{"compound": "tetragonal magnesium fluoride (100)/cubic sodium hydride (100) interface", "method": "r2SCAN+rVV10", "interface separation energy [J m-2]": 0.303, "shortest nearest-neighbour distance across the interface [angstrom]": 1.91, "interfacial dipole [eV]": 0.935}
{"compound": "cubic strontium oxide (100)/tetragonal Ba₄As₂O(001) interface", "method": "r2SCAN+rVV10", "interface separation energy [J m-2]": 0.526, "shortest nearest-neighbour distance across the interface [angstrom]": 2.70, "interfacial dipole [eV]": -0.767}
{"compound": "Pm-3m KZnF3(110) on P4mm BaTiO3(110), fit 2", "method": "r2SCAN+rVV10", "interface separation energy [J m-2]": 2.23, "shortest nearest-neighbour distance across the interface [angstrom]": 1.94, "interfacial dipole [eV]": 0.542}
{"compound": "cubic lead telluride (100)/cubic lead sulfide (100) interface", "method": "r2SCAN+rVV10", "interface separation energy [J m-2]": 0.438, "shortest nearest-neighbour distance across the interface [angstrom]": 3.32, "interfacial dipole [eV]": 0.176}
{"compound": "zirconia(100) (polar orthorhombic hafnia type) with a niobium(110) overlayer", "method": "r2SCAN+rVV10", "remark": "this method failed a lab check: a work of adhesion's change between two substrates", "work of interfacial separation per unit area [J m-2]": 2.41, "interfacial work of adhesion (bounded above by 2γ of the metal) [J m-2]": 2.41, "contact angle [°]": 91.5}
{"compound": "hexagonal YCu₅(10-10)/tetragonal tin dioxide (101) interface, coincidence cell 2", "method": "r2SCAN+rVV10", "remark": "this method failed a lab check: work of separation", "interface separation energy [J m-2]": 3.57}
{"compound": "cubic sodium hydride (100)/cubic calcium oxide (100) interface", "method": "r2SCAN+rVV10", "interface separation energy [J m-2]": 1.04, "shortest nearest-neighbour distance across the interface [angstrom]": 2.38, "interfacial dipole [eV]": 0.251}
{"compound": "cubic barium fluoride (111)/monoclinic strontium germanate (10-1) interface", "method": "r2SCAN+rVV10", "interface separation energy [J m-2]": 0.725, "shortest nearest-neighbour distance across the interface [angstrom]": 2.39, "interfacial dipole [eV]": -1.20}
{"compound": "cubic ScNi₂(100)/hexagonal cadmium bromide (0001) [4H polytype] interface", "method": "r2SCAN+rVV10", "remark": "this method failed a lab check: work of separation", "interface separation energy [J m-2]": 0.523}
{"compound": "orthorhombic nickel monosilicide (111)/tetragonal germanium dioxide (100) interface", "method": "r2SCAN+rVV10", "remark": "this method failed a lab check: work of separation", "interface separation energy [J m-2]": 1.42}
{"compound": "cubic calcium oxide (100)/monoclinic Ag₂SiS₃(001) interface", "method": "r2SCAN+rVV10", "interface separation energy [J m-2]": 0.602, "shortest nearest-neighbour distance across the interface [angstrom]": 2.26, "interfacial dipole [eV]": -1.11}
{"compound": "cubic indium antimonide (110)/rhombohedral RbNdO₂(0001) interface, coincidence cell 2", "method": "r2SCAN+rVV10", "interface separation energy [J m-2]": 0.276, "shortest nearest-neighbour distance across the interface [angstrom]": 3.65, "interfacial dipole [eV]": 2.13}